DFT results

Within DFT (r2SCAN), CdLaSn$_2$ (P4/mmm) is found to have a density of 7.51 g/cm³ and a states at Fermi level of 0.528 per eV per atom.